Simulation summary

1. gaseous IrF2(OH), name: difluoro(hydroxo)iridium: binary-encounter-Bethe (BEB) theory on Hartree-Fock orbitals with an ωB97M-V threshold (remark: not checked against measurements; Hartree-Fock's electronic state may differ from DFT's) total electron-impact ionization cross section at 100 eV 8.12 Å², total electron-impact ionization cross section at 200 eV 7.28 Å², total electron-impact ionization cross section at 500 eV 4.73 Å², total electron-impact ionization cross section at 1000 eV 2.99 Å²
2. gaseous SiMe2(OH)2, name: dihydroxydimethylsilane: binary-encounter-Bethe (BEB) theory on Hartree-Fock orbitals with an ωB97M-V threshold (remark: not checked against measurements) total electron-impact ionization cross section at 100 eV 11.6 Å², total electron-impact ionization cross section at 200 eV 9.51 Å², total electron-impact ionization cross section at 500 eV 5.70 Å², total electron-impact ionization cross section at 1000 eV 3.48 Å²
3. gaseous CF3CH2OH, name: 2,2,2-trifluoroethanol: binary-encounter-Bethe (BEB) theory on Hartree-Fock orbitals with an ωB97M-V threshold (remark: not checked against measurements) total electron-impact ionization cross section at 100 eV 8.00 Å², total electron-impact ionization cross section at 200 eV 7.31 Å², total electron-impact ionization cross section at 500 eV 4.80 Å², total electron-impact ionization cross section at 1000 eV 3.05 Å²
4. gaseous MoO2(OH)2, name: dihydroxodioxomolybdenum: binary-encounter-Bethe (BEB) theory on Hartree-Fock orbitals with an ωB97M-V threshold (remark: not checked against measurements; Hartree-Fock's electronic state may differ from DFT's) total electron-impact ionization cross section at 100 eV 9.39 Å², total electron-impact ionization cross section at 200 eV 8.28 Å², total electron-impact ionization cross section at 500 eV 5.28 Å², total electron-impact ionization cross section at 1000 eV 3.31 Å²
5. gaseous Si2Cl6, name: hexachlorodisilane (HCDS): binary-encounter-Bethe (BEB) theory on Hartree-Fock orbitals with an ωB97M-V threshold (remark: not checked against measurements) total electron-impact ionization cross section at 100 eV 21.4 Å², total electron-impact ionization cross section at 200 eV 16.6 Å², total electron-impact ionization cross section at 500 eV 9.49 Å², total electron-impact ionization cross section at 1000 eV 5.69 Å²
6. gaseous WO2Br2, name: dibromodioxotungsten: binary-encounter-Bethe (BEB) theory on Hartree-Fock orbitals with an ωB97M-V threshold (remark: not checked against measurements; Hartree-Fock's electronic state may differ from DFT's) total electron-impact ionization cross section at 100 eV 12.5 Å², total electron-impact ionization cross section at 200 eV 10.2 Å², total electron-impact ionization cross section at 500 eV 6.09 Å², total electron-impact ionization cross section at 1000 eV 3.72 Å²
7. gaseous BH2(NH2), name: aminoborane: binary-encounter-Bethe (BEB) theory on Hartree-Fock orbitals with an ωB97M-V threshold (remark: not checked against measurements) total electron-impact ionization cross section at 100 eV 4.93 Å², total electron-impact ionization cross section at 200 eV 3.91 Å², total electron-impact ionization cross section at 500 eV 2.29 Å², total electron-impact ionization cross section at 1000 eV 1.39 Å²
8. gaseous NbEtF4, name: ethyltetrafluoroniobium: binary-encounter-Bethe (BEB) theory on Hartree-Fock orbitals with an ωB97M-V threshold (remark: not checked against measurements; Hartree-Fock's electronic state may differ from DFT's) total electron-impact ionization cross section at 100 eV 11.9 Å², total electron-impact ionization cross section at 200 eV 10.6 Å², total electron-impact ionization cross section at 500 eV 6.80 Å², total electron-impact ionization cross section at 1000 eV 4.29 Å²